First-principles data

At the GGA-PBEsol level, Cd4HgS4Te (Cm) (+1.6% biaxial strain in the (001) plane) shows a calculated minimum direct band gap of 0.164 eV.